Computed values

KScTe2 [R-3m] was studied in r2SCAN, where its ρ_calc equals 4.32 g/cm^3, its E_hull (compound itself excluded from the hull) equals -70 meV per atom and its cohesive energy per atom equals 3.84 eV per atom.
Within r2SCAN+U, ZnV3O8 [No. 45] is found to have a ρ_calc of 3.89 g/cm^3 and an E_hull (compound itself excluded from the hull) of -1 meV per atom.
Within r2SCAN, ScSbTe3 [No. 160] is found to have a ρ_calc of 5.67 g/cm^3, an E_hull (compound itself excluded from the hull) of 16 meV per atom and a cohesive energy per atom of 3.45 eV per atom.
Within r2SCAN+rVV10, Gd3Te4 [No. 139] is found to have a ρ_calc of 6.97 g/cm^3, an E_hull (compound itself excluded from the hull) of 23 meV per atom, a cohesive energy per atom of 4.87 eV per atom and a density of states at the Fermi level of 0.30 per eV per atom.
Tl3PmSe3 [P21/m] was studied in r2SCAN+rVV10, where its ρ_calc equals 7.23 g/cm^3 and its E_hull (compound itself excluded from the hull) equals 11 meV per atom.
ordered GeTe0.5Se0.5 [No. 166] was studied in r2SCAN+rVV10, where its ρ_calc equals 6.08 g/cm^3, its E_hull (compound itself excluded from the hull) equals 74 meV per atom and its cohesive energy per atom equals 3.41 eV per atom.
Within r2SCAN, SrCaMnO4 [I4mm] is found to have a ρ_calc of 4.83 g/cm^3, an E_hull (compound itself excluded from the hull) of 18 meV per atom and a cohesive energy per atom of 5.42 eV per atom.
Within r2SCAN, GdCo4Sn6 [No. 121] is found to have a ρ_calc of 8.85 g/cm^3, an E_hull (compound itself excluded from the hull) of 46 meV per atom, a cohesive energy per atom of 3.99 eV per atom and a density of states at the Fermi level of 0.39 per eV per atom.
Within r2SCAN, BaAl2H8 [R-3m] is found to have a ρ_calc of 2.28 g/cm^3, an E_hull (compound itself excluded from the hull) of 39 meV per atom and a cohesive energy per atom of 2.80 eV per atom.
InSnF3 [No. 8] was studied in r2SCAN+rVV10, where its ρ_calc equals 5.01 g/cm^3, its E_hull (compound itself excluded from the hull) equals 97 meV per atom and its cohesive energy per atom equals 3.93 eV per atom.
Within r2SCAN, Sc3Te2 [No. 62] is found to have a ρ_calc of 5.43 g/cm^3, an E_hull (compound itself excluded from the hull) of 2 meV per atom, a cohesive energy per atom of 4.41 eV per atom and a density of states at the Fermi level of 0.42 per eV per atom.
Ho4BS3 [Cmmm] was studied in r2SCAN, where its ρ_calc equals 7.81 g/cm^3, its E_hull (compound itself excluded from the hull) equals 10 meV per atom and its density of states at the Fermi level equals 0.24 per eV per atom.
Within r2SCAN+rVV10, švenekite (CaH4As2O8) is found to have a ρ_calc of 3.37 g/cm^3, an E_hull (compound itself excluded from the hull) of 30 meV per atom and a cohesive energy per atom of 4.29 eV per atom.
Nd3Pt8Ga3 [C2/m] was studied in r2SCAN, where its ρ_calc equals 13.76 g/cm^3, its E_hull (compound itself excluded from the hull) equals 12 meV per atom and its density of states at the Fermi level equals 0.36 per eV per atom.
Y3SiS2 [No. 71] was studied in r2SCAN, where its ρ_calc equals 4.39 g/cm^3, its E_hull (compound itself excluded from the hull) equals -8 meV per atom, its cohesive energy per atom equals 5.70 eV per atom and its density of states at the Fermi level equals 0.26 per eV per atom.
MgHf2 [No. 194] was studied in r2SCAN, where its ρ_calc equals 9.34 g/cm^3, its E_hull (compound itself excluded from the hull) equals 95 meV per atom, its cohesive energy per atom equals 4.77 eV per atom and its density of states at the Fermi level equals 0.71 per eV per atom.
Hf2CoCuSn2 [No. 156] was studied in r2SCAN, where its ρ_calc equals 10.88 g/cm^3, its cohesive energy per atom equals 5.01 eV per atom and its density of states at the Fermi level equals 0.11 per eV per atom.
Tb2Rh9B6 [No. 191] was studied in r2SCAN, where its ρ_calc equals 9.50 g/cm^3, its E_hull (compound itself excluded from the hull) equals -30 meV per atom and its density of states at the Fermi level equals 0.18 per eV per atom.
NdMn2Ge2 [I4/mmm] was studied in r2SCAN, where its ρ_calc equals 6.97 g/cm^3, its E_hull (compound itself excluded from the hull) equals -123 meV per atom and its density of states at the Fermi level equals 0.45 per eV per atom.
Within r2SCAN, Fe4Al3Si [No. 123] (no spin) is found to have a ρ_calc of 6.20 g/cm^3, a cohesive energy per atom of 4.42 eV per atom and a density of states at the Fermi level of 1.104 per eV per atom.
Within r2SCAN+U, CaVTeO6 [P-31c] is found to have a ρ_calc of 4.58 g/cm^3 and an E_hull (compound itself excluded from the hull) of 9 meV per atom.
Within r2SCAN, ordered Zr0.5Ti1.5C [No. 164] is found to have a ρ_calc of 4.99 g/cm^3, an E_hull (compound itself excluded from the hull) of 78 meV per atom, a cohesive energy per atom of 6.50 eV per atom and a density of states at the Fermi level of 0.55 per eV per atom.
Within r2SCAN+rVV10, SrZn(CO3)2 [No. 148] is found to have a ρ_calc of 3.98 g/cm^3, an E_hull (compound itself excluded from the hull) of 28 meV per atom and a cohesive energy per atom of 5.65 eV per atom.
Mg4SiS6 [No. 9] was studied in r2SCAN, where its ρ_calc equals 2.22 g/cm^3, its E_hull (compound itself excluded from the hull) equals 44 meV per atom and its cohesive energy per atom equals 4.07 eV per atom.
NdTb3Zn2 [No. 11] was studied in r2SCAN, where its ρ_calc equals 7.90 g/cm^3, its E_hull (compound itself excluded from the hull) equals 10 meV per atom and its density of states at the Fermi level equals 0.44 per eV per atom.
Heusler Pd2HfIn was studied in r2SCAN, where its ρ_calc equals 12.02 g/cm^3, its E_hull (compound itself excluded from the hull) equals -25 meV per atom, its cohesive energy per atom equals 4.99 eV per atom and its density of states at the Fermi level equals 0.55 per eV per atom.
CeFe2H6 [Cmmm] was studied in r2SCAN, where its ρ_calc equals 5.60 g/cm^3, its E_hull (compound itself excluded from the hull) equals 47 meV per atom, its cohesive energy per atom equals 3.30 eV per atom and its density of states at the Fermi level equals 0.18 per eV per atom.
Within r2SCAN+U, K3FeAs2O6 [No. 164] is found to have a ρ_calc of 3.71 g/cm^3 and an E_hull (compound itself excluded from the hull) of 32 meV per atom.
Within r2SCAN, Ba3MoO6 [No. 14] is found to have a ρ_calc of 5.94 g/cm^3, an E_hull (compound itself excluded from the hull) of 22 meV per atom and a cohesive energy per atom of 5.65 eV per atom.
Within r2SCAN, TaGe [P213] is found to have a ρ_calc of 12.63 g/cm^3, an E_hull (compound itself excluded from the hull) of 18 meV per atom, a cohesive energy per atom of 6.23 eV per atom and a density of states at the Fermi level of 0.31 per eV per atom.
Within r2SCAN, Ag2MnSiSe4 [No. 31] is found to have a ρ_calc of 5.15 g/cm^3, an E_hull (compound itself excluded from the hull) of 13 meV per atom and a cohesive energy per atom of 3.45 eV per atom.
Within r2SCAN, Sc3Co2Si3 [No. 63] is found to have a ρ_calc of 4.49 g/cm^3, an E_hull (compound itself excluded from the hull) of 5 meV per atom, a cohesive energy per atom of 5.25 eV per atom and a density of states at the Fermi level of 0.40 per eV per atom.